Computed values

Within DFT (r2SCAN), Cr3Rh (Pm-3n) is found to have a formation energy per atom of 0.07 eV atom⁻¹.
Within DFT (r2SCAN), Na<sub>2</sub>ZnS<sub>2</sub> (Ibam) is found to have a formation energy per atom of -1.17 eV atom⁻¹.
Y<sub>2</sub>ScPt<sub>4</sub>Ga<sub>3</sub> (P-4m2) was studied in DFT (r2SCAN), where its formation energy per atom equals -1.10 eV atom⁻¹.
Sr6MgAl (I4/mmm) was studied in DFT (r2SCAN), where its formation energy per atom equals -0.04 eV atom⁻¹.
Within DFT (r2SCAN), LaCoGe<sub>2</sub> (Cmmm) is found to have a formation energy per atom of -0.63 eV atom⁻¹.
Within r2SCAN+rVV10, CaLaAuSe<sub>3</sub> (Cmcm) is found to have a formation energy per atom of -1.67 eV atom⁻¹.
CsHoS2 (R-3m) was studied in r2SCAN+rVV10, where its formation energy per atom equals -2.18 eV atom⁻¹.
K<sub>3</sub>Ag<sub>2</sub>O<sub>4</sub> (Cmcm) was studied in DFT (r2SCAN), where its formation energy per atom equals -0.92 eV atom⁻¹.